DFT results

Ni in place of one Al atom 4.1 Å below the Al/Co-terminated CoAl(110) surface | rev-vdW-DF2 | signed vertical distance of Ni above the clean slab's top atoms -4.13 angstrom | off-center displacement of Ni 0.01 angstrom | minimum Ni–Co interatomic distance 2.43 angstrom | minimum Ni–Al interatomic distance 2.80 angstrom | AIM atomic charge q_Ni -0.22 e | largest atomic displacement in the host lattice 0.04 angstrom
Ni_Al in RhAl(110) (top surface layer, Al/Rh-terminated) | rev-vdW-DF2 | signed vertical distance of Ni above the clean slab's top atoms -0.09 angstrom | off-center displacement of Ni 0.09 angstrom | minimum Ni–Rh interatomic distance 2.61 angstrom | minimum Ni–Al interatomic distance 2.87 angstrom | AIM atomic charge q_Ni 0.00 e | largest atomic displacement in the host lattice 0.13 angstrom